Simulation summary

| Formula | Space group | Case | Functional | Result |
|---|---|---|---|---|
| CoHf4Si | I422 | with the lattice vectors of Ta4CoSi | DFT-PBEsol | resistivity from phonons at 300 K (in the basal plane) 140.8 μΩ cm; resistivity from phonons at 300 K (along c) 39.80 μΩ cm; electron-phonon coupling constant λ 0.525; electrons' mean free path at 300 K 2.697 nm |
| ordered ZnS0.6Te0.4 | C2 | uniaxially strained by -3% along [010] | DSH | computed smallest direct gap 2.942 eV |